Computed values

InGaO3 (R-3) (carriers: electrons) was studied in HSE06 (remark: or more), where its least vertical distance from the electrons' band to the next, near its edge, in HSE06 equals 3 eV.
ordered In1.75Ga0.25O3 (C2/c) was studied in HSE06 (remark: or more), where its least vertical distance from the electrons' band to the next, near its edge, in HSE06 equals 3 eV.
thortveitite-type In2Ge2O7 (C2/m) was studied in HSE06 (remark: or more), where its least vertical distance from the electrons' band to the next, near its edge, in HSE06 equals 3 eV.
Ag2ZnSiO4 (I-4) was studied in HSE06 (remark: or more), where its least vertical distance from the electrons' band to the next, near its edge, in HSE06 equals 3 eV.